Computed values

We ran r2SCAN meta-GGA on an O atom (bonded to 4 In; 3.23 Å from the defect) at an O vacancy (charge +2; the missing O was bonded to 4 In; nearest metals In at 2.3 Å, In at 2.5 Å, In at 2.5 Å, In at 2.6 Å and In at 3.1 Å) in am-In$_2$O$_3$ (remark: not checked against measurements; a learned potential made the glass; without the cell's charged background, about 0.2 eV higher per unit of positive charge; with the core hole its sign may differ) and found that its ΔE$_B$(O 1s, initial state) with respect to the pristine-film O average is 0.20 eV and its O 1s binding energy shift without final-state effects, relative to the same atom in the absence of the defect is 0.29 eV.

We ran HSE06 hybrid DFT on cubic nickel disilicide (NiSi$_2$) in Fm-3m, No. 225 (r²SCAN geometry) and found that its ρ₀ × λ, isotropic constant electron mean free path is 13.9 ×10⁻¹⁶ Ω m².

When the first intermediate in the aqueous cleavage of the Si-N bond of Si(NH2)3-N(CH3)SiH3 (a cluster model of SiCN) by HF (3 further explicit waters, etchant at 1 mol/L, associative path; at this point: adduct) is calculated with ωB97M-V/SMD//B3LYP-D4, the Wiberg index of the scissile Si–N bond to the leaving group is 0.73, the IAO atomic charge at the Si centre is 1.75 e, the IAO charge on the leaving N is -1.02 e and the WBI(Si–F, new bond) is 0.45.

When acetylacetone (enol) adsorbed on α-cristobalite SiO2(101) with 2.4 OSiMe3 and 2.4 OH per nm² (molecular adsorption, coverage 0.61 nm⁻²) is calculated with rev-vdW-DF2//r²SCAN+rVV10 (remark: not checked against measurements; distant slab atoms move, so it may depend on the cell's size; one of several forms of this termination; at best metastable, as a reacted form is lower in r2SCAN+rVV10), the adsorbate binding energy E$_b$ (more negative = stronger binding) is -0.67 eV.

We ran rev-vdW-DF2 on the Si-terminated PtSi(011) slab with Mo substituted at one Si site 1.9 Å below the surface (indices refer to a cell with b < a < c) and found that its height of the molybdenum atom over the uppermost atoms of the pristine surface is -1.98 Å, its off-center displacement of Mo is 0.75 Å, its shortest Mo–Si distance is 2.40 Å, its shortest Mo–Pt distance is 2.59 Å, its net Bader charge of Mo is 0.68 e and its maximum host-atom displacement Δr$_{max}$ is 1.18 Å.

When the etch step CHF3(g) → CHF2 (near the surface, with no covalent bond to it) + F (on 1 Ni) (CHF3 breaking its C-F bond) on clean (100) surface of NiO (A = 1.38 nm² per surface cell) is calculated with HSE06-D3(BJ)//r²SCAN+rVV10 (remark: not checked against measurements; its electronic state is in doubt; no Hubbard U), the activation barrier relative to the adsorbed state is 3.45 eV, the apparent activation barrier relative to the separated reactants is 3.17 eV, the activation energy of the reverse reaction is 0.08 eV and the overall energy barrier (largest energy rise from any state to any later state) is 3.45 eV.

We ran DFT (PBEsol) on delta′-niobium nitride in P6$_3$/mmc, No. 194 and found that its unit-cell parameter a is 2.959 Å and its unit-cell parameter c is 5.507 Å. Experiment gives it a = 2.967, c = 5.547 Å (δ', anti-NiAs type).

We ran HSE06 hybrid DFT on Al on Ga's site near the interface of amorphous SiO$_2$ on amorphous InGaZnO$_4$ (model 2) (in the amorphous InGaZnO$_4$, 6.4 Å away from interface 1) (remark: one site in one model; shallow levels aren't counted) and found that its Fermi-level-independent charge state in the band gap of amorphous InGaZnO$_4$ is 0.00 e.

When H at an interstitial site paired with Sn-site In in rutile tin dioxide in P4$_2$/mnm, No. 136 (q = 0) is calculated with r2SCAN meta-GGA (remark: such values missed their lab check), the initial-state O 1s BE shift vs. pristine bulk (one atom, 1.2 Å from defect center) is 1.47 eV, the initial-state O 1s BE shift vs. pristine bulk (one atom, 1.8 Å from defect center) is -0.34 eV, the initial-state O 1s BE shift vs. pristine bulk (one atom, 2.3 Å from defect center) is -0.22 eV, the initial-state O 1s BE shift vs. pristine bulk (one atom, 2.6 Å from defect center) is -0.48 eV, the initial-state O 1s ΔBE referenced to the defect-free host (1 atom, distance to defect center 2.9 Å, algebraic minimum over 2 nonequivalent sites at that distance) is -0.33 eV and the initial-state O 1s core-level binding energy shift relative to the pristine crystal, averaged over 2 atoms at 2.9 Å from the defect center (higher value of 2 inequivalent site types at that distance) is 0.04 eV.

When a Ga atom (bonded to 4 O at 1.80 to 1.95 Å) in amorphous InGaZnO4 of low density (5.53 g/cm³) (defect-free, quenched sample 1) is calculated with HSE06 on r²SCAN geometries (remark: such values missed their lab check; a learned potential made the glass), the ⁷¹Ga quadrupole coupling constant (C_Q) is 26.3 MHz.

When the gas-phase reaction CH3CH2NHCH3 → CH3NH2 + C2H4 is calculated with r²SCAN+rVV10//PBE0-D3(BJ) (remark: the same calculation in ωB97M-V missed its lab check on main-group barriers), the activation enthalpy ΔH‡ at 298 K, one step is 264.5 kJ mol⁻¹.

We ran PBE0-D3(BJ) on gaseous RhCl(PF3)2 and found that its μ$_D$ is 2.56 D, its energy of the highest occupied molecular orbital (HOMO) is -7.61 eV, its theoretical HOMO-LUMO gap is 4.24 eV, its ZPE is 61.2 kJ mol⁻¹ and its entropy S°(T) at T = 298 K is 467 J/(mol K).

We ran r²SCAN-D4//ωB97X-D3(BJ) on gaseous Ta(OMe) (name: methoxotantalum) (remark: not checked against measurements; a ground state's spin is unsure) and found that its adiabatic ionization potential is 6.22 eV.

We ran r2SCAN meta-GGA on a single fluorine adatom per cell on the Mo/Si-terminated (100) face of A15-phase Mo$_3$Si (surface unit cell of area 95 Å²) and found that its mean Mo-F bond length between added atoms and substrate is 2.10 Å.

When CC(C)NH$_2$/Co(0001) is calculated with rev-vdW-DF2 (remark: this method missed its lab check), the formation energy taking CH$_4$(g), NH$_3$(g) and H$_2$(g) as reference states is 4.23 eV.

When F on O's site next to a vacancy of Ga in β-Ga2O3 in C2/m (charge +1, spin 3/2, on the Ga site with 4 O at a mean 1.84 Å and the O site with 3 Ga at a mean 1.91 Å, about Cs symmetry, nucleus: Ga with 6 O at 1.91 to 2.06 Å, 3.42 Å from the atom with the most spin, mean of 2 alike) is calculated with r²SCAN on HSE06 geometries (remark: the ground state is unsure; the isotropic part lacks core polarization; in a test radical the isotropic part was over 25% off the all-electron value), the A$_{iso}$(⁶⁹Ga) is -33.5 MHz and the dipolar hyperfine coupling T(⁶⁹Ga) (A∥ = A$_{iso}$ + 2T) is 0.40 MHz.